Task: estimate the HSE06-D3(BJ)//r²SCAN+rVV10 result for the etch step (*Cl)2(*O)TiCl2 → the surface without it + TiCl4(g) (TiCl4 leaving; once the site has reacted with 4 HCl) on clean (001) surface of anatase TiO<sub>2</sub> (A = 1.28 nm² per surface cell) (remark: not checked against measurements; it's only for a move to another site; the surface is metastable, as it has a lower form).
Answer: E<sub>rxn</sub> to the adsorbed product state 1.10 eV

Q: What does r²SCAN+rVV10//rev-vdW-DF2 give for the dissociation of adsorbed SiHI<sub>2</sub> into adsorbed SiI<sub>2</sub> and H on the Cl-covered, Si-terminated Mo<sub>3</sub>Si(110) surface (4.4 Cl nm⁻²) (lateral cell area: 1.35 nm²) (remark: not checked against measurements; the layer rearranges into a higher form than its reference, and a lower one may exist)?
A: The reaction energy at infinite separation of the adsorbed species is 0.07 eV.